Crystal, Space group, Case, Functional, Remark, E − EZB [meV atom⁻¹]
hexagonal zinc telluride (ZnTe), P6_3/mmc, -, PET-MAD-S 1.6 (machine-learned potential), -, 357.0
wurtzite BeSe, P63mc, -, DFT (LDA), doubtful: it includes the strain energy of another functional's geometry, 5.85
hexagonal carborundum (SiC), P6_3/mmc, -, revPBE, doubtful: it includes the strain energy of another functional's geometry, 797.0
wurtzite BAs, P63mc, -, DFT (r2SCAN), -, 11.86
rhombohedral gallium monophosphide (GaP), R-3m, -, MS2, -, 134.1
rock-salt aluminium nitride, -, -, DFT (r2SCAN), doubtful, 161.8
B4 magnesium selenide, -, -, DFT (PBEsol), -, -5.74
wurtzite gallium(III) antimonide, P6_3mc, -, DFT (PBEsol), doubtful: it includes the strain energy of another functional's geometry, 9.96
beta-copper monoiodide, P6_3mc, -, r2SCAN+D3(BJ), doubtful: it includes the strain energy of another functional's geometry, 2.40
SnGe, P63/mmc, -, GFN1-xTB (tight binding), doubtful: it relaxed to a cell whose proportions differ from the given one's by over 8%, -148.0
NaCl-type cadmium monosulfide, -, starting from the Pmmn structure, PBEsol+D3(BJ), -, 14.74
NaCl-type gallium monoarsenide, -, -, DFT (PBE), doubtful: it includes the strain energy of another functional's geometry, 326.2